rhombohedral K2Sn2O3 (space group R-3m) by PBE -> lowest optical phonon at the zone centre (negative if imaginary) -66.57 cm⁻¹
fluorite-type MgF$_2$ by PBEsol -> lowest optical phonon at the zone centre (negative if imaginary) 252.8 cm⁻¹, mean electronic relative permittivity 2.164, long-wavelength refractive index (mean over directions) 1.471, birefringence (extraordinary less ordinary index) 0.000; vs observed: MgF2 (P42/mnm): refractive index 1.39 (at 633 nm), size of the birefringence 0.012 (single crystal, at 589.3 nm); MgF2 (rutile, P42/mnm): electronic permittivity 1.9
cubic CaTiO$_3$, at a pressure of 1.5 GPa by PBEsol -> lowest optical phonon at the zone centre (negative if imaginary) -130.5 cm⁻¹
CuPdNiZn (space group F-43m) by PET-OMat-S (machine-learned potential) -> lowest optical phonon at the zone centre (negative if imaginary) 161.2 cm⁻¹
CuZrH$_6$ (space group R$\bar{3}$m) by PET-MAD-S 1.6 (machine-learned potential) -> lowest optical phonon at the zone centre (negative if imaginary) -197.5 cm⁻¹
NiAl7 (space group I4/mmm), +3.6% biaxial strain in the (001) plane by LDA -> lowest optical phonon at the zone centre (negative if imaginary) 35.87 cm⁻¹
ZnS (space group P6$_3$mc), in the unit cell of ZnSe by PBEsol -> lowest optical phonon at the zone centre (negative if imaginary) 78.08 cm⁻¹, mean electronic relative permittivity 6.182; vs observed: unstrained ZnS (zincblende, F-43m): electronic permittivity 5.14
GeSe$_2$, nanosheet by PET-MAD-S 1.6 (machine-learned potential) -> lowest optical phonon at the zone centre (negative if imaginary) 84.36 cm⁻¹
ScInAlN3 (space group Imm2) by SevenNet-l3i5 (machine-learned potential) -> lowest optical phonon at the zone centre (negative if imaginary) -132.4 cm⁻¹
SrCa2F6 (space group I4/mmm), +1% biaxial strain in the (001) plane by r²SCAN+D3(BJ) -> lowest optical phonon at the zone centre (negative if imaginary) 103.5 cm⁻¹, mean electronic relative permittivity 2.181, long-wavelength refractive index (mean over directions) 1.477, birefringence (extraordinary less ordinary index) -0.003
Sr$_2$ZrTiO$_6$ (space group I4/m) by PBEsol -> lowest optical phonon at the zone centre (negative if imaginary) -31.85 cm⁻¹, mean electronic relative permittivity 5.389, long-wavelength refractive index (mean over directions) 2.321, birefringence (extraordinary less ordinary index) 0.019
GeSc$_2$Se$_2$Te$_2$ (space group Imm2) by PET-MAD-S 1.6 (machine-learned potential) -> lowest optical phonon at the zone centre (negative if imaginary) -89.30 cm⁻¹
hcp Sc (space group P63/mmc), +1.5% biaxial strain in the (10-10) plane by PBEsol -> lowest optical phonon at the zone centre (negative if imaginary) 131.3 cm⁻¹
SrCaPbTiO$_6$ (space group I$\bar{4}$) by MACE-MPA-0 (machine-learned potential) -> lowest optical phonon at the zone centre (negative if imaginary) -127.9 cm⁻¹
Nb4CN3 (space group Pm-3m) by PBE -> lowest optical phonon at the zone centre (negative if imaginary) -183.9 cm⁻¹
GeSi3 (space group R3m), at 0.5 GPa by PET-OMAD-S (machine-learned potential) -> lowest optical phonon at the zone centre (negative if imaginary) 83.40 cm⁻¹
antifluorite Li$_2$S by PBE -> lowest optical phonon at the zone centre (negative if imaginary) 321.2 cm⁻¹, mean electronic relative permittivity 3.887, long-wavelength refractive index (mean over directions) 1.972, birefringence (extraordinary less ordinary index) 0.000
NaO (space group P42/mmc) by PET-OMAD-S (machine-learned potential) -> lowest optical phonon at the zone centre (negative if imaginary) -756.7 cm⁻¹
tetragonal Pt$_2$Si, uniaxial [100] strain of +3.6%, laterally clamped by CHGNet 0.3.0 (machine-learned potential) -> lowest optical phonon at the zone centre (negative if imaginary) 61.64 cm⁻¹
CaC2-type LaC$_2$, at a pressure of 2 GPa by PBE -> lowest optical phonon at the zone centre (negative if imaginary) 283.2 cm⁻¹
w-BN (space group P63mc), +1.5% biaxial strain in the (0001) plane by PBE+D3(BJ) -> lowest optical phonon at the zone centre (negative if imaginary) 471.0 cm⁻¹, mean electronic relative permittivity 4.629; vs observed: unstrained BN (phase not stated): electronic permittivity 4.5
NiZnSn$_2$ (space group P$\bar{3}$m1) by LDA -> lowest optical phonon at the zone centre (negative if imaginary) 122.7 cm⁻¹
ZrSn3S7Te (space group R3m) by SevenNet-0 (machine-learned potential) -> lowest optical phonon at the zone centre (negative if imaginary) 39.53 cm⁻¹
FeCoPt2 (space group Cmmm) by PET-OMat-S (machine-learned potential) -> lowest optical phonon at the zone centre (negative if imaginary) 52.33 cm⁻¹